Crystal & System & Functional & Remark & off-normal tilt of the molecular chains [degrees] \\
\hline
unfunctionalized GaN(10$\bar{1}$0) & ordered monolayer of the sulfonic acid C8H18O3S (R-SO3H → RSO3* + H*, R = octyl, H* on a surface anion), 3.04 × 10¹⁴ molecules/cm², 1 per cell & rev-vdW-DF2 & this kind of calculation missed its lab check; such tilts were far too large & 53 \\
clean Ni(111) single-crystal surface & ordered monolayer of the phosphonic acid C10H6F17O3P (R-PO(OH)2 → RPO3H* + ½ H2, R = 1H,1H,2H,2H-perfluorodecyl), 2.75 × 10¹⁴ molecules/cm², 1 per cell & rev-vdW-DF2 & this kind of calculation missed its lab check; such tilts were far too large & 46 \\
clean Ir(111) single-crystal surface & ordered monolayer of the sulfonic acid C12H26O3S (R-SO3H → RSO3* + ½ H2, R = dodecyl), 3.93 × 10¹⁴ molecules/cm², 1 per cell & rev-vdW-DF2 & this kind of calculation missed its lab check; such tilts were far too large & 45 \\